At the HSE06 ΔSCF on r2SCAN+rVV10 geometries level, a surface N atom (bonded to 2 Si, and to W of the adsorbate; 0.2 Å below the adsorbate-free surface's top heavy atom) beside the adsorbed product of the step WF5* → WF4* + F* (earlier: WF6 dissociates at its bond to F) on bare β-Si3N4(0001) (coverage 0.67 per nm²) (remark: its lab check passed, but had no case like this; the surface is metastable, as it has a lower form; the product may have lower forms; less sure, as electrons probably drifted into a level that the hole pulls down) shows an EB(N 1s) (adsorbate-free surface E_vac = 0, calibrated to one experimental line) of 403.83 eV and a N 1s relative binding energy (substrate line set to zero) of 1.17 eV.
At the HSE06 ΔSCF on r2SCAN+rVV10 geometries level, an N atom (in C4H12N, which has no bond to the surface; bonded to 2 H and 2 C; donating 2 H bonds to O) of reacted HNEt2 (turned into C4H12N (with H from the slab, with no bond to the surface)) on alpha-quartz SiO2(0001) bearing 9.7 geminal silanol groups per square nanometer (adsorbed at a surface density of 0.70 × 10¹⁴ per cm²) (remark: its lab check passed, but had no case like this; other products may be lower) shows an EB(N 1s) (adsorbate-free surface E_vac = 0, calibrated to one experimental line) of 406.79 eV.
According to PBEsol ΔSCF on r2SCAN+rVV10 geometries, an N atom (in C4H12HfN2; bonded to 2 C and Hf) of the adsorbed product of the step O-H* + O-Hf(NMe2)3* → (O)2Hf(NMe2)2* + HNMe2 (earlier: Hf(NMe2)4 binds at O-H and loses NMe2 as HNMe2) on amorphous InGaZnO4 with 6.9 OH per nm² (coverage 0.86 per nm²) (remark: its lab check passed, but had no case like this; one small patch, and a learned potential made the glass; the surface is metastable, as it has a lower form; the product may have lower forms) has an EB(N 1s) (adsorbate-free surface E_vac = 0, calibrated to one experimental line) of 402.41 eV.
According to PBEsol ΔSCF on r2SCAN+rVV10 geometries, an N atom (bonded to 2 C and Hf) of intact adsorbed Hf(NMe2)4 on AlN(10-10) with one NH2 on each surface Al atom and one H on each surface N atom (adsorbed at a surface density of 1.08 × 10¹⁴ per cm²) (remark: its lab check passed, but had no case like this) has an EB(N 1s) (adsorbate-free surface E_vac = 0, calibrated to one experimental line) of 401.38 eV and a N 1s relative binding energy (substrate line set to zero) of 0.43 eV.
At the RPBE ΔSCF on r2SCAN+rVV10 geometries level, a surface N atom (bonded to H and 3 Ti, and to Hf of the adsorbate; donating an H bond to Br; 0.1 Å above the adsorbate-free surface's top heavy atom; one of 3 alike) beside intact adsorbed HfBr4 on NH-terminated TiN(111) (1 ML of NH on the sites of the next N layer) (adsorbed at a surface density of 1.08 × 10¹⁴ per cm²) (remark: its lab check passed, but had no case like this; an idealized termination) shows a N 1s core-level binding energy relative to EF (calibrated against one experimental peak) of 396.77 eV and a N 1s relative binding energy (substrate line set to zero) of -0.45 eV.
According to HSE06 ΔSCF on r2SCAN+rVV10 geometries, an N atom (bonded to 2 C and Zr) of intact adsorbed ZrCp(NMe2)3 on hydroxylated monoclinic ZrO2(-111), with 4.5 bridging OH per nm² (coverage 0.75 per nm²) (remark: its lab check passed, but had no case like this; partly dissociated, with a bond stretched by over 18%; a bond of the surface opens) has an EB(N 1s) (adsorbate-free surface E_vac = 0, calibrated to one experimental line) of 401.94 eV.
At the HSE06 ΔSCF on r2SCAN+rVV10 geometries level, a surface N atom (bonded to H and 3 Ga; level with the adsorbate-free surface's top heavy atom) beside the adsorbed product of the step N2H4 → NHNH2* + H* (N2H4 dissociates at a bond to H) on bare GaN(10-10) surface (adsorbed at a surface density of 1.01 × 10¹⁴ per cm²) (remark: its lab check passed, but had no case like this; the product may have lower forms) shows an EB(N 1s) (adsorbate-free surface E_vac = 0, calibrated to one experimental line) of 402.69 eV and a N 1s relative binding energy (substrate line set to zero) of 0.90 eV.
At the RPBE ΔSCF on r2SCAN+rVV10 geometries level, an N atom (in C2H6NSi; bonded to 2 C and Si) of reacted SiH3(NMe2) (split into C2H6NSi (on Mo) and 3 × H (on Mo)) on adsorbate-free Mo(110) (adsorbed at a surface density of 0.89 × 10¹⁴ per cm²) (remark: its lab check passed, but had no case like this; other products may be lower) shows a N 1s core-level binding energy relative to EF (calibrated against one experimental peak) of 398.38 eV.
According to r2SCAN ΔSCF on r2SCAN+rVV10 geometries, an N atom (in C6H18N3Ti; bonded to 2 C and Ti; one of 3 alike) of the adsorbed product of the step Si-H* + Ti(NMe2)4 → Si-Ti(NMe2)3* + HNMe2 on Si0.5Ge0.5(100)-(2×1), with one H on each dimer atom (coverage 0.82 per nm²) (remark: its lab check passed, but had no case like this; one random arrangement of the alloy; the product may have lower forms) has an EB(N 1s) (adsorbate-free surface E_vac = 0, calibrated to one experimental line) of 402.88 eV.
At the RPBE ΔSCF on r2SCAN+rVV10 geometries level, an N atom (bonded to 2 C and Hf) of intact adsorbed Hf(NEtMe)4 on adsorbate-free W(110) (adsorbed at a surface density of 0.67 × 10¹⁴ per cm²) (remark: its lab check passed, but had no case like this; the hole is probably overscreened in this small cell; a charge-transfer final state, so the main line may lie higher) shows a N 1s core-level binding energy relative to EF (calibrated against one experimental peak) of 398.11 eV.
According to r2SCAN ΔSCF on r2SCAN+rVV10 geometries, an N atom (in C6H16NSi; bonded to 2 C and Si) of reacted SiH3(NiPr2) (split into C6H16NSi (on Hf and O) and H (on Hf)) on bare monoclinic HfO2(001) (coverage 0.95 per nm²) (remark: its lab check passed, but had no case like this; the surface is metastable, as it has a lower form; other products may be lower) has an EB(N 1s) (adsorbate-free surface E_vac = 0, calibrated to one experimental line) of 403.78 eV.